Simulation summary

1. ScRhZn [Cmcm, no. 63]: DFT-r2SCAN stiffness matrix element C$_{11}$ 207 GPa, stiffness matrix element C$_{12}$ 102 GPa, stiffness matrix element C$_{13}$ 115 GPa, stiffness matrix element C$_{22}$ 169 GPa, stiffness matrix element C$_{23}$ 87.7 GPa, stiffness matrix element C$_{33}$ 166 GPa
2. NiAsO2 [P1]: r2SCAN+U stiffness matrix element C$_{44}$ 49.4 GPa, stiffness matrix element C$_{55}$ 38.5 GPa, stiffness matrix element C$_{66}$ 27.8 GPa, stiffness matrix element C$_{14}$ -0.6 GPa, stiffness matrix element C$_{15}$ 23.7 GPa, stiffness matrix element C$_{16}$ -5.7 GPa
3. La$_3$YIn$_4$ [P4/mmm, no. 123]: DFT-r2SCAN stiffness matrix element C$_{11}$ 66.8 GPa, stiffness matrix element C$_{12}$ 47.2 GPa, stiffness matrix element C$_{13}$ 46.4 GPa, stiffness matrix element C$_{33}$ 69.9 GPa, stiffness matrix element C$_{44}$ 40.4 GPa, stiffness matrix element C$_{66}$ 44.3 GPa
4. Sc2Pd2Si3 [Cmcm]: DFT-r2SCAN stiffness matrix element C$_{44}$ 73.5 GPa, stiffness matrix element C$_{55}$ 80.5 GPa, stiffness matrix element C$_{66}$ 65.2 GPa
5. C$_{12}$H$_{11}$Br$_2$CuN$_3$ [P2$_1$, no. 4]: r2SCAN+rVV10 stiffness matrix element C$_{46}$ -0.4 GPa
6. LaMgInSn [Pmmm, no. 47]: DFT-r2SCAN stiffness matrix element C$_{11}$ 107 GPa, stiffness matrix element C$_{12}$ 41.5 GPa, stiffness matrix element C$_{13}$ 32.6 GPa, stiffness matrix element C$_{22}$ 89.9 GPa, stiffness matrix element C$_{23}$ 26.3 GPa, stiffness matrix element C$_{33}$ 81.3 GPa
7. ZrAu$_6$In [C2/m, no. 12]: DFT-r2SCAN stiffness matrix element C$_{46}$ -4.2 GPa
8. Mg$_5$AuZn$_2$ [I4/mcm, no. 140]: DFT-r2SCAN stiffness matrix element C$_{11}$ 102 GPa, stiffness matrix element C$_{12}$ 37.4 GPa, stiffness matrix element C$_{13}$ 45.2 GPa, stiffness matrix element C$_{33}$ 64.8 GPa, stiffness matrix element C$_{44}$ 38.9 GPa, stiffness matrix element C$_{66}$ 38.3 GPa
9. CrAu$_4$ [I4/m, no. 87]: DFT-r2SCAN stiffness matrix element C$_{11}$ 190 GPa, stiffness matrix element C$_{12}$ 122 GPa, stiffness matrix element C$_{13}$ 123 GPa, stiffness matrix element C$_{33}$ 178 GPa, stiffness matrix element C$_{44}$ 43.6 GPa, stiffness matrix element C$_{66}$ 45.7 GPa
10. Sc2InC [R-3m]: DFT-r2SCAN stiffness matrix element C$_{11}$ 188 GPa, stiffness matrix element C$_{12}$ 61.2 GPa, stiffness matrix element C$_{13}$ 29.7 GPa, stiffness matrix element C$_{33}$ 188 GPa, stiffness matrix element C$_{44}$ 40.2 GPa, stiffness matrix element C$_{14}$ 17.5 GPa
11. LaMgGeF [P4/nmm]: DFT-r2SCAN stiffness matrix element C$_{11}$ 155 GPa, stiffness matrix element C$_{12}$ 30.3 GPa, stiffness matrix element C$_{13}$ 51.9 GPa, stiffness matrix element C$_{33}$ 105 GPa, stiffness matrix element C$_{44}$ 55.6 GPa, stiffness matrix element C$_{66}$ 47.9 GPa
12. trigonal LaYZn2Ga2 [P-3m1]: DFT-r2SCAN stiffness matrix element C$_{11}$ 164 GPa, stiffness matrix element C$_{12}$ 34.2 GPa, stiffness matrix element C$_{13}$ 45.9 GPa, stiffness matrix element C$_{33}$ 96.2 GPa, stiffness matrix element C$_{44}$ 57.4 GPa, stiffness matrix element C$_{14}$ 4.1 GPa
13. Sc2Co3Sn [P63/mmc]: DFT-r2SCAN stiffness matrix element C$_{11}$ 220 GPa, stiffness matrix element C$_{12}$ 70.6 GPa, stiffness matrix element C$_{13}$ 78.8 GPa, stiffness matrix element C$_{33}$ 177 GPa, stiffness matrix element C$_{44}$ 36.2 GPa
14. Eu3Al2P4 [C2/c]: DFT-r2SCAN stiffness matrix element C$_{44}$ 29.3 GPa, stiffness matrix element C$_{55}$ 32.9 GPa, stiffness matrix element C$_{66}$ 39.2 GPa, stiffness matrix element C$_{15}$ -4.7 GPa, stiffness matrix element C$_{25}$ 2.2 GPa, stiffness matrix element C$_{35}$ 13.9 GPa
15. Ti2MnSi2 [P4/mbm]: DFT-r2SCAN stiffness matrix element C$_{11}$ 254 GPa, stiffness matrix element C$_{12}$ 41.4 GPa, stiffness matrix element C$_{13}$ 106 GPa, stiffness matrix element C$_{33}$ 200 GPa, stiffness matrix element C$_{44}$ 137 GPa, stiffness matrix element C$_{66}$ 115 GPa
16. Ta3MnFe8 [R3m]: DFT-r2SCAN stiffness matrix element C$_{11}$ 345 GPa, stiffness matrix element C$_{12}$ 115 GPa, stiffness matrix element C$_{13}$ 105 GPa, stiffness matrix element C$_{33}$ 349 GPa, stiffness matrix element C$_{44}$ 107 GPa, stiffness matrix element C$_{14}$ -15.0 GPa
17. MgTaPt6 [P4/mmm]: DFT-r2SCAN stiffness matrix element C$_{11}$ 342 GPa, stiffness matrix element C$_{12}$ 185 GPa, stiffness matrix element C$_{13}$ 188 GPa, stiffness matrix element C$_{33}$ 334 GPa, stiffness matrix element C$_{44}$ 128 GPa, stiffness matrix element C$_{66}$ 128 GPa
18. Sc$_5$Ni$_4$Ag [P4/mmm, no. 123]: DFT-r2SCAN stiffness matrix element C$_{11}$ 165 GPa, stiffness matrix element C$_{12}$ 78.3 GPa, stiffness matrix element C$_{13}$ 86.6 GPa, stiffness matrix element C$_{33}$ 144 GPa, stiffness matrix element C$_{44}$ 45.5 GPa, stiffness matrix element C$_{66}$ 45.1 GPa
19. molybdenum tribromide [P6$_3$/mcm, no. 193]: r2SCAN+U+rVV10 stiffness matrix element C$_{11}$ 24.0 GPa, stiffness matrix element C$_{12}$ 6.0 GPa, stiffness matrix element C$_{13}$ 4.4 GPa, stiffness matrix element C$_{33}$ 58.8 GPa, stiffness matrix element C$_{44}$ 1.8 GPa
20. CaRh$_3$GaSi [P-6m2, no. 187]: DFT-r2SCAN stiffness matrix element C$_{11}$ 223 GPa, stiffness matrix element C$_{12}$ 80.3 GPa, stiffness matrix element C$_{13}$ 125 GPa, stiffness matrix element C$_{33}$ 283 GPa, stiffness matrix element C$_{44}$ 83.9 GPa
21. Sc$_4$SiPSe$_2$ [P2/m, no. 10]: DFT-r2SCAN stiffness matrix element C$_{44}$ 70.2 GPa, stiffness matrix element C$_{55}$ 69.7 GPa, stiffness matrix element C$_{66}$ 59.3 GPa, stiffness matrix element C$_{15}$ -15.4 GPa, stiffness matrix element C$_{25}$ 15.6 GPa, stiffness matrix element C$_{35}$ 0.2 GPa
22. ScRh$_2$Ge [I4/mmm, no. 139]: DFT-r2SCAN stiffness matrix element C$_{11}$ 258 GPa, stiffness matrix element C$_{12}$ 164 GPa, stiffness matrix element C$_{13}$ 142 GPa, stiffness matrix element C$_{33}$ 255 GPa, stiffness matrix element C$_{44}$ 81.6 GPa, stiffness matrix element C$_{66}$ 138 GPa
23. Sc$_2$HfZr$_3$N$_6$ [C2/m, no. 12]: DFT-r2SCAN stiffness matrix element C$_{11}$ 479 GPa, stiffness matrix element C$_{12}$ 125 GPa, stiffness matrix element C$_{13}$ 145 GPa, stiffness matrix element C$_{22}$ 479 GPa, stiffness matrix element C$_{23}$ 145 GPa, stiffness matrix element C$_{33}$ 460 GPa
24. Y$_2$B$_3$C$_2$ [Cmmm, no. 65]: DFT-r2SCAN stiffness matrix element C$_{44}$ 14.1 GPa, stiffness matrix element C$_{55}$ 138 GPa, stiffness matrix element C$_{66}$ 7.0 GPa
25. Ba$_2$Sr$_2$Ca$_3$ [P-1, no. 2]: DFT-r2SCAN stiffness matrix element C$_{11}$ 28.0 GPa, stiffness matrix element C$_{12}$ 5.3 GPa, stiffness matrix element C$_{13}$ 1.8 GPa, stiffness matrix element C$_{22}$ 24.2 GPa, stiffness matrix element C$_{23}$ 7.7 GPa, stiffness matrix element C$_{33}$ 28.5 GPa
26. AgAsOSe [P21]: DFT-r2SCAN stiffness matrix element C$_{46}$ 4.3 GPa
27. Ra2NCl [R-3m]: r2SCAN+rVV10 stiffness matrix element C$_{11}$ 62.6 GPa, stiffness matrix element C$_{12}$ 27.0 GPa, stiffness matrix element C$_{13}$ 31.0 GPa, stiffness matrix element C$_{33}$ 80.2 GPa, stiffness matrix element C$_{44}$ 22.7 GPa, stiffness matrix element C$_{14}$ 9.4 GPa
28. V$_2$Mn$_{12}$P$_7$ [P-6, no. 174]: DFT-r2SCAN stiffness matrix element C$_{11}$ 251 GPa, stiffness matrix element C$_{12}$ 64.7 GPa, stiffness matrix element C$_{13}$ 85.5 GPa, stiffness matrix element C$_{33}$ 212 GPa, stiffness matrix element C$_{44}$ 97.2 GPa
29. Pd$_4$Pt$_3$Zn$_2$ [C2/m, no. 12]: DFT-r2SCAN stiffness matrix element C$_{46}$ 0.1 GPa
30. DyCoSn [Pnma, no. 62]: DFT-r2SCAN stiffness matrix element C$_{11}$ 131 GPa, stiffness matrix element C$_{12}$ 44.0 GPa, stiffness matrix element C$_{13}$ 52.4 GPa, stiffness matrix element C$_{22}$ 171 GPa, stiffness matrix element C$_{23}$ 54.8 GPa, stiffness matrix element C$_{33}$ 110 GPa
31. HfNb$_2$Ge [Cmcm, no. 63]: DFT-r2SCAN stiffness matrix element C$_{11}$ 205 GPa, stiffness matrix element C$_{12}$ 87.2 GPa, stiffness matrix element C$_{13}$ 166 GPa, stiffness matrix element C$_{22}$ 315 GPa, stiffness matrix element C$_{23}$ 106 GPa, stiffness matrix element C$_{33}$ 221 GPa
32. YScAg$_2$Sn$_2$ [P3m1, no. 156]: DFT-r2SCAN stiffness matrix element C$_{11}$ 150 GPa, stiffness matrix element C$_{12}$ 74.4 GPa, stiffness matrix element C$_{13}$ 42.8 GPa, stiffness matrix element C$_{33}$ 119 GPa, stiffness matrix element C$_{44}$ 48.3 GPa, stiffness matrix element C$_{14}$ 1.4 GPa